Calculated properties

Within MS2, LiScAl6 (Fm-3m) (remark: doubtful: it includes the strain energy of another functional's geometry) is found to have a ΔH$_{mix}$ relative to ScAl$_3$ (Pm$\bar{3}$m) and LiAl$_3$ (Pm$\bar{3}$m) of 2.435 meV per atom.